Simulation summary

half-Heusler ScNiSb (F-43m)
functional: LDA
remark: doubtful: the gap is so narrow that the bands may be inverted
electron band mass: 0.80 m0

MgZnSe2 (P3m1), -1% (0001) biaxial strain
functional: PBE
electron band mass: 0.14 m0

rocksalt calcium telluride, at a pressure of 0.5 GPa
functional: PBE
electron band mass: 0.34 m0

cubic barium fluoride (Fm-3m)
functional: BLYP+D3
electron band mass: 0.49 m0

GaAl3As4 (P3m1)
functional: mBJ
electron band mass: 0.16 m0

ZrO2 (P42/nmc), +3% uniaxial strain along [110], other dimensions held
functional: PBE
electron band mass: 0.78 m0

CaSnN2 (R-3m)
functional: AM05
remark: doubtful: the gap is so narrow that the bands may be inverted
electron band mass: 0.22 m0

zinc-blende GaP (F-43m), at 1 GPa
functional: PBEsol
electron band mass: 0.32 m0
lab value: GaP (F-43m): electron mass = 0.25 m_e (n-type, cyclotron mass, B along [100], pulsed-field cyclotron resonance)

cadmium zirconate (R-3)
functional: PBEsol
electron band mass: 0.51 m0

magnesia, +1.6% [001] uniaxial strain, lateral dimensions fixed
functional: LAK
electron band mass: 0.36 m0

Li8TeS3 (Pm-3m)
functional: LDA
electron band mass: 0.36 m0

half-Heusler HfPtGe, +2.4% [001] uniaxial strain, lateral dimensions fixed
functional: AM05
remark: doubtful
electron band mass: 0.28 m0

anatase (titania), at a pressure of 7.5 GPa
functional: PBE
electron band mass: 0.57 m0
lab value: TiO2 (anatase, I41/amd) at ambient pressure: electron mass = 1 m_e (approximate)

ZnO (F-43m), +2.4% uniaxial strain along [110], other dimensions held
functional: r²SCAN
electron band mass: 0.18 m0
lab value: unstrained ZnO (P63mc): electron mass = 0.27 m_e (mean value)

rocksalt strontium telluride (Fm-3m), +2.4% (110) biaxial strain
functional: PBEsol
remark: doubtful
electron band mass: 0.34 m0

Al2PAs (P-4m2)
functional: WC
electron band mass: 0.29 m0